We ran HSE06 on the neutral Va_Sn defect in scandium tin oxide Sc6Sn2O (space group Fm-3m) (36-atom cell, μi = μi(pure element)) (remark: doubtful: it includes the strain energy of another functional's geometry) and found that its formation energy E_f is 3.82 eV.

When a neutral Ta vacancy (13-fold site) in Ta3Cr (space group P4/mmm) (32-atom cell, Cr-rich) is calculated with r2SCAN+rVV10, the formation energy E_f is 4.05 eV.

We ran optB88-vdW on the neutral Rh_Ga defect (5-fold site) in ordered CaRh2In0.5Ga1.5 (space group P-4m2) (30-atom cell, μi = μi(pure element)) (remark: doubtful: it includes the strain energy of another functional's geometry) and found that its formation energy E_f is 2.28 eV.

We ran HSE06 on the neutral Sr_Ba defect in ordered LiBa0.5Sr0.5Sb (space group P-3m1) (24-atom cell, μi = μi(pure element)) (remark: doubtful: it includes the strain energy of another functional's geometry) and found that its formation energy E_f is 0.20 eV.

When the neutral B_i defect in calcium platinum boride CaPt3B (space group P-31m) (30-atom cell, μi = μi(pure element)) is calculated with r2SCAN, the formation energy E_f is 0.44 eV.

We ran HSE06 on the neutral C_i defect in Si8C7Ge (space group F-43m) (64-atom cell, μi = μi(pure element)) (remark: doubtful: it includes the strain energy of another functional's geometry) and found that its formation energy E_f is 3.99 eV.

We ran rev-vdW-DF2 on the neutral Al_i defect in La2Ir3PdAl4 intermetallic (space group P-4m2) (40-atom cell, μi = μi(pure element)) (remark: doubtful: it includes the strain energy of another functional's geometry) and found that its formation energy E_f is 2.40 eV.

When the neutral Va_Ge defect (site 2 of 4) in Sn7Ge4Si (space group P3m1) (36-atom cell, μi = μi(pure element)) is calculated with optB86b-vdW (remark: doubtful: it includes the strain energy of another functional's geometry), the formation energy E_f is 1.32 eV.